With LDA, we obtain for titanium(III) bromide (R$\bar{3}$) a total magnetic moment per atom of 0.2 μB/atom.
Experiment gives MgO (Fm-3m) an electron affinity of 1.2 eV. Calculations on a (001)-oriented B1 magnesium monoxide surface (6.3 Å thin film) with HSE06@PBE yield an electron affinity χ of 1.4 eV.
Calculations on a neutral Ga monovacancy (V$_\text{Ga}$) in Al$_{3}$GaO$_{6}$ (R3) (40-atom host supercell, chemical potentials taken from the elemental phases) with MACE-MPA-0 (machine-learned potential) yield a formation energy of 8.8 eV.
Calculations on a neutral Nb interstitial in NbWTe4 (P-6m2) (24-atom cell) with LDA yield a DOS within ~0.4 eV of E$_{F}$ of 0.477 states/eV per atom.
Calculations on a neutral P monovacancy (V$_\text{P}$) in Al$_{4}$As$_{3}$P (Pmm2) (cell size N$_{atoms}$ = 32) with PBEsol (remark: doubtful: the moment doesn't fit the electron count, so bands are partly filled on this k-mesh) yield a total spin magnetic moment of the cell of 0.780 μ_B and a maximum site-projected spin moment of 0.059 μ_B.
With r²SCAN, we obtain for Se substituting for P in LaFe4P12 (Im-3) (1 in 24) (remark: doubtful) a DOS within ~0.4 eV of E$_{F}$ of 0.170 states/eV per atom.
Calculations on MgCdZnO3 (P3m1) with MACE-MPA-0 (machine-learned potential) yield a Voigt–Reuss–Hill shear modulus of 31.10 GPa, a Young's modulus (Voigt–Reuss–Hill average) of 84.79 GPa, a single-crystal elastic constant C11 of 153.0 GPa, a single-crystal elastic constant C12 of 72.85 GPa, a single-crystal elastic constant C13 of 71.69 GPa and a single-crystal elastic constant C33 of 196.2 GPa.
Calculations on a (11$\bar{2}$0)-oriented AlN$_{2}$Sc surface (P3m1) (10.0 Å thin film) with PBEsol yield a valence band maximum below the vacuum level of 4.3 eV.
With rVV10, we obtain for a neutral S-on-Mo antisite (site 1 of 2) in SnMoS2Se2 (P3m1) (36-atom cell) a DOS within ~0.4 eV of E$_{F}$ of 0.366 states/eV per atom.
With LDA, we obtain for Si at the B position (Si$_\text{B}$) in wurtzite boron nitride (substitution level 1/18) (remark: doubtful) a total spin magnetic moment of the cell of 0.000 μ_B and a maximum site-projected spin moment of 0.000 μ_B.
With LDA, we obtain for Cd substituting for Zn (site 5 of 5) in ZnS (Cm) (1 in 15) (remark: doubtful: it includes the strain energy of another functional's geometry) a substitution energy of 0.7 eV.
With PBEsol, we obtain for HfTi2Nb2C2N3 (Imm2) a ΔE$_{f}$ of -1.3 eV/atom.